We ran r2SCAN meta-GGA on Cs2PdS2 [#36] and found that its hole mass (harmonic mean over directions) is 1.456 m_e.